| crystal | case | theory | weight of Cr-centered 3d orbitals in the vertical-ionization hole orbital [%] | weight of O-centered 2p orbitals in the vertical-ionization hole orbital [%] | weight of C-centered 2p orbitals in the vertical-ionization hole orbital [%] | root-mean-square radius of the orbital emptied on vertical ionisation [angstrom] |
|---|---|---|---|---|---|---|
| gaseous Cr(CO)4(PF3) | name: tetracarbonyl(trifluorophosphine)chromium | ωB97M-V//ωB97X-D3(BJ) | 73 | 15 | 9 | 1.6 |